Simulation summary

With HSE06 ΔSCF on r2SCAN+rVV10 geometries, we obtain for a C atom (in CH3; bonded to 3 H, and to Al of the surface) of reacted InMe3 (split into C2H6In (on O) and CH3 (on Al)) on Al2O3 (amorphous, bare surface) (at a coverage of 0.90/nm²) (remark: its lab check passed, but had no case like this; one small patch, and a learned potential made the glass; other products may be lower) a core-level C 1s binding energy (from the vacuum level of the adsorbate-free surface, calibrated to one measured line) of 289.08 eV. With r2SCAN ΔSCF on r2SCAN+rVV10 geometries, we obtain for a C atom (in C4H13N2O3Si; bonded to 2 H, N and O) of the adsorbed product of the step O-SiH(NMe2)2* + O3 → O-SiH(NMe2)(NMeCH2-OOOH)* (earlier: SiH(NMe2)3 binds at O-H and loses NMe2 as HNMe2) on α-cristobalite SiO2 (101) with silanol number αOH = 4.9 nm⁻² (single silanols) (at a coverage of 0.61/nm²) (remark: its lab check passed, but had no case like this; the product may have lower forms) a core-level C 1s binding energy (from the vacuum level of the adsorbate-free surface, calibrated to one measured line) of 292.95 eV. With r2SCAN ΔSCF on r2SCAN+rVV10 geometries, we obtain for a C atom (in C4H10AlO; bonded to H, O and 2 C) of the adsorbed product of the step O-H* + AlMe2(OiPr) → O-AlMe(OiPr)* + CH4 on amorphous HfO2 with 6.7 OH per nm² (coverage 0.84 per nm²) (remark: its lab check passed, but had no case like this; one small patch, and a learned potential made the glass; the product may have lower forms) a core-level C 1s binding energy (from the vacuum level of the adsorbate-free surface, calibrated to one measured line) of 291.09 eV. Calculations on a C atom (in C6H5CoO; bonded to H, 2 C and Co, and to Cu of the surface; one of 2 alike) of the adsorbed product of the step CoCp(CO)2 → Co(C5H5)(CO)* + CO* on clean Cu(110) surface (at a coverage of 0.93/nm²) with PBEsol ΔSCF on r2SCAN+rVV10 geometries (remark: its lab check passed, but had no case like this; the product may have lower forms) yield a core-level C 1s binding energy (from the Fermi level, calibrated to one measured line) of 284.71 eV.